| crystal | space group | case | functional | remark | result | experimental value |
|---|---|---|---|---|---|---|
| Ba₂HgPSb | P2₁/m, no. 11 | - | PBEsol | - | calculated energy band gap 0.16 eV | - |
| B20 PtAl | P213 | Cr substituting for Al, 1 in 16 | r²SCAN | - | ΔE_sub 2.00 eV | - |
| ordered Ba₀.₅Sr₀.₅MgSi | P4mm, no. 99 | neutral point defect Sr_{Mg}, simulation box of 24 atoms | r²SCAN | - | average outward breathing displacement of the defect's nearest neighbours 0.153 Å; largest host-atom relaxation distance 0.168 Å | - |
| Heusler Cu₂InMn (110) surface | - | 6.5 Å thick film | AM05 | doubtful | density of states N(E) averaged over approximately E_F ± 0.2 eV 0.500 states/eV per atom | - |
| anti-CdCl2-type Cs₂O (112̄0) surface | R3̄m, no. 166 | 8.3 Å thick film | r²SCAN | - | electron affinity χ 0.97 eV | Cs2O (R-3m): electron affinity = 0.6 eV (n-type) |
| NbPd4 | I4/m | - | r²SCAN | - | enthalpy of formation -0.37 eV per atom | - |
| Hf5C4N | Immm | - | PET-OMat-S (machine-learned potential) | - | K_0 241 GPa | - |
| HgZn2S2Te | P3m1 | neutral Hg vacancy, 24-atom cell, from the pure elements | r²SCAN+D3(BJ)-ATM | doubtful | E_f 1.85 eV | - |
| Ca₂PtRh₃Sn₄ | P4̄m2, no. 115 | neutral point defect V_{Rh} (5-fold site), simulation box of 30 atoms | PBEsol | - | density of states N(E) averaged over approximately E_F ± 0.4 eV 0.537 states/eV per atom | - |
| BiSb₃Te₆ | P2₁/m, no. 11 | - | PET-MAD-S 1.6 (machine-learned potential) | - | K_0 19 GPa | Bi0.5Sb1.5Te3 (alloy, R-3m): bulk modulus = 43.7 GPa (initial sample before powdering, 4 mass% excess Te, ultrasonic) |
| Ba₃MgSe₈Y₃ | R3̄m, no. 166 | - | r²SCAN+SOC | - | density of states N(E) averaged over approximately E_F ± 0.4 eV 0.215 states/eV per atom | - |
| ordered Mg₀.₁Zn₀.₄Cd₀.₁Hg₀.₄Se₀.₄Te₀.₆ | P1, no. 1 | - | EV93 | - | orientationally averaged effective hole mass (harmonic average) 0.248 m_0 | - |
| Co₂Ge₃O₈ (100) surface | C2/m, no. 12 | 4.8 Å thick film | PBEsol | - | surface energy 0.47 J/m2 | - |
| rhombohedral GaLaO₃ | R3̄c, no. 167 | point defect W_{La}, 1 in every 6 substituted | PBEsol | - | net magnetic moment of the simulation cell (spin only) 3 Bohr magnetons; largest atomic spin magnetic moment 1.571 Bohr magnetons | - |
| ordered Mg₀.₂Cd₀.₈Se₀.₄Te₀.₆ (112̄0) surface | R3m, no. 160 | 4.5 Å thick film | PET-MAD-S 1.6 (machine-learned potential) | - | surface energy 0.27 J/m2 | - |
| AgBiYb | P6₃mc, no. 186 | point defect In_{Bi}, 1 in every 12 substituted | r²SCAN | - | lattice constant a 4.820 Å; lattice constant c 7.738 Å; average of the 10 shortest interatomic distances from the doping site 3.115 Å; per-atom volume change ΔV/V_0 -0.424 % | - |
| Cl₆InMgV (112̄0) surface | P312, no. 149 | 6.3 Å thick film | HSE06 | - | net magnetic moment μ 0.22 μB per atom | - |
| β-MoO₄Zn (110) surface | - | 3.6 Å thick film | HSE06 | - | ionization energy 8.71 eV | - |
| Al₆NbV | P4/mmm, no. 123 | neutral point defect v_{Al} (next to 8 Al and 4 V), simulation box of 32 atoms | HSE06 | - | density of states N(E) averaged over approximately E_F ± 0.4 eV 0.319 states/eV per atom | - |
| C₅Hf₄Ti₄ | R3m, no. 160 | - | PBEsol | - | VRH shear modulus G 115.2 GPa; modulus of elasticity (Hill average) 283.7 GPa; elastic stiffness c11 364.4 GPa; elastic stiffness c12 98.25 GPa; elastic stiffness c13 88.71 GPa; elastic stiffness c33 310.9 GPa | - |
| Co₃Ni₂Pt₄ | C2/m, no. 12 | - | EAM (force field) | - | VRH shear modulus G 58.07 GPa; modulus of elasticity (Hill average) 159.9 GPa; Hill-averaged Poisson ratio 0.377; polycrystalline longitudinal sound velocity 4.314 km s⁻¹; polycrystalline shear wave velocity 1.916 km s⁻¹; Debye temperature from elastic constants 277.1 K | - |
| AlIn₂Zr₃ | P4/mmm, no. 123 | - | HSE06 | - | density of states N(E) averaged over approximately E_F ± 0.2 eV 0.507 states/eV per atom | - |
| rhombohedral AlBiO₃ | R3c, no. 161 | point defect P_{Bi}, 1 in every 8 substituted | TASK | - | calculated largest energy gap near the Fermi level 3.847 eV; calculated HOMO-LUMO energy gap ΔE_HL 3.847 eV | - |
| Al₂C₄TaTi (010) surface | C2/m, no. 12 | 4.6 Å thick film | PBEsol | - | surface energy 3.08 J/m2 | - |